DFT results

O interstitial at the Σ3 (112)[1-10] symmetric tilt grain boundary of CsCl-type RuAl, with 2.29 solute atoms per square nanometre by DFT (r2SCAN) => minimum O-Al distance 1.81 Å, minimum O-Ru distance 2.19 Å, Q_Bader of solute O -1.50 e, extra boundary-normal displacement of the grains compared with the clean boundary (positive = expansion) 0.09 Å